First-principles data

With DFT-r2SCAN, we obtain for a Zn atom (bonded to 4 O; 3.27 Å from the defect) at an O vacancy holding one H (charge -1; as H on metal; the missing O was bonded to 1 In and 2 Zn; nearest metals Zn at 1.2 Å, In at 1.9 Å, Zn at 2.1 Å, Ga at 3.1 Å and Zn at 3.7 Å) in low-density amorphous structure of InGaZnO$_{4}$ at 5.53 grams per cubic centimetre (remark: not checked against measurements; a learned potential made the glass; metals trap two of the electrons, and in HSE06 such forms are almost never as stable as charge +1; includes a lasting rearrangement of the glass; without the cell's charged background, about 0.2 eV higher per unit of positive charge; with the core hole its sign may differ) an initial-state contribution to the Zn 1s binding energy shift from the average over Zn atoms in the defect-free film of -0.38 eV and a Zn 1s BE shift (initial state only, same atom, defective minus pristine) of 0.00 eV. Calculations on a Zn atom (bonded to 4 O; to 5 O without the defect; 2.41 Å from the defect) at an O vacancy holding one H (charge +1; as H on metal; the missing O was bonded to 1 In, 1 Ga and 2 Zn; nearest metals Zn at 1.9 Å, Ga at 1.9 Å, In at 2.2 Å, Zn at 2.4 Å and In at 3.4 Å) in a-InGaZnO (In:Ga:Zn = 1:1:2) with DFT-r2SCAN (remark: not checked against measurements; a learned potential made the glass; without the cell's charged background, about 0.2 eV higher per unit of positive charge; with the core hole its sign may differ) yield an initial-state contribution to the Zn 1s binding energy shift from the average over Zn atoms in the defect-free film of 0.13 eV and a Zn 1s BE shift (initial state only, same atom, defective minus pristine) of 0.30 eV. With DFT-r2SCAN, we obtain for a Zn atom (bonded to 4 O; to 5 O without the defect; 2.93 Å from the defect) at interstitial H (charge -1; as H on metal; nearest metals In at 1.8 Å, Zn at 1.9 Å, In at 2.5 Å, In at 2.8 Å and Zn at 2.8 Å) in a-InZnO (In:Zn = 1:1) (remark: not checked against measurements; a learned potential made the glass; usually not the lowest form at this charge; without the cell's charged background, about 0.2 eV higher per unit of positive charge; with the core hole its sign may differ) an initial-state contribution to the Zn 1s binding energy shift from the average over Zn atoms in the defect-free film of 0.03 eV and a Zn 1s BE shift (initial state only, same atom, defective minus pristine) of 0.32 eV. With DFT-r2SCAN, we obtain for a Zn atom (bonded to 4 O; 3.75 Å from the defect) at interstitial H (charge -1; as H on metal; nearest metals Ga at 1.6 Å, Zn at 2.0 Å, In at 2.7 Å, Zn at 3.0 Å and Zn at 3.3 Å) in a-InGaZnO (In:Ga:Zn = 4:2:3) (remark: not checked against measurements; a learned potential made the glass; usually not the lowest form at this charge; without the cell's charged background, about 0.2 eV higher per unit of positive charge; with the core hole its sign may differ) an initial-state contribution to the Zn 1s binding energy shift from the average over Zn atoms in the defect-free film of 0.44 eV and a Zn 1s BE shift (initial state only, same atom, defective minus pristine) of -0.04 eV. With DFT-r2SCAN, we obtain for a Zn atom (bonded to 4 O; 3.41 Å from the defect) at an O vacancy holding two H (charge 0; as two H on metals; the missing O was bonded to 1 In, 1 Ga and 1 Zn; nearest metals Zn at 1.5 Å, Ga at 2.0 Å, In at 2.2 Å, Ga at 2.8 Å and Zn at 3.7 Å) in a-InGaZnO (In:Ga:Zn = 2:1:1) (remark: not checked against measurements; a learned potential made the glass; with the core hole its sign may differ) an initial-state contribution to the Zn 1s binding energy shift from the average over Zn atoms in the defect-free film of 0.15 eV and a Zn 1s BE shift (initial state only, same atom, defective minus pristine) of 0.05 eV. With DFT-r2SCAN, we obtain for a Zn atom (bonded to 4 O; 3.38 Å from the defect) at an O vacancy (charge +2; the missing O was bonded to 1 In, 1 Ga and 1 Zn; nearest metals In at 2.2 Å, Zn at 2.3 Å, Ga at 2.8 Å, Zn at 3.1 Å and Zn at 3.4 Å) in amorphous In-Ga-Zn oxide (In:Ga:Zn = 1:1:4) (remark: not checked against measurements; a learned potential made the glass; without the cell's charged background, about 0.2 eV higher per unit of positive charge; with the core hole its sign may differ) an initial-state contribution to the Zn 1s binding energy shift from the average over Zn atoms in the defect-free film of -0.15 eV and a Zn 1s BE shift (initial state only, same atom, defective minus pristine) of -0.20 eV. Calculations on a Zn atom (bonded to 4 O; to 5 O without the defect; 2.36 Å from the defect) at an O vacancy holding one H (charge -1; as H on metal; the missing O was bonded to 4 Zn; nearest metals Zn at 1.8 Å, Zn at 1.9 Å, Zn at 2.4 Å, Zn at 2.6 Å and Zn at 3.2 Å) in a-InZnO (In:Zn = 1:5) with DFT-r2SCAN (remark: not checked against measurements; a learned potential made the glass; it may ionize in a larger cell; metals trap two of the electrons, and in HSE06 such forms are almost never as stable as charge +1; without the cell's charged background, about 0.2 eV higher per unit of positive charge; with the core hole its sign may differ) yield an initial-state contribution to the Zn 1s binding energy shift from the average over Zn atoms in the defect-free film of 0.26 eV and a Zn 1s BE shift (initial state only, same atom, defective minus pristine) of 0.47 eV. With DFT-r2SCAN, we obtain for a Zn atom (bonded to 4 O; 3.45 Å from the defect) at an O vacancy (charge 0; the missing O was bonded to 2 In and 2 Zn; nearest metals In at 1.7 Å, Zn at 2.3 Å, In at 2.5 Å, Zn at 2.6 Å and Zn at 3.1 Å) in a-InZnO (In:Zn = 1:3) (remark: not checked against measurements; a learned potential made the glass; it may ionize in a larger cell; includes a lasting rearrangement of the glass; with the core hole its sign may differ) an initial-state contribution to the Zn 1s binding energy shift from the average over Zn atoms in the defect-free film of 0.06 eV and a Zn 1s BE shift (initial state only, same atom, defective minus pristine) of -0.04 eV.